{"compound": "trigonal BaRh2O6", "space_group": "P-31m, #162", "method": "PBEsol+DMFT", "largest lasting moment of a d shell in the paramagnet [μB]": 0.185, "largest instantaneous moment of a d shell [μB]": 1.470, "mass enhancement of the quasiparticles": 1.151}